* TaW2Mo [C2/m, No. 12]: SevenNet-l3i5 (machine-learned potential) energy of formation -0.1 eV per atom
* ZrPt5 [Cmmm]: EAM (force field) volume 17 Å³ per atom
* BeCd2O3 [Imm2, No. 44]: PBEsol+D3(BJ) volume 12 Å³ per atom
* Pb3Sb2S4Te2 [R-3m, No. 166]: rVV10 elastic constant C33 54.70 GPa, elastic constant C44 27.61 GPa, Poisson's ratio (Hill average) 0.264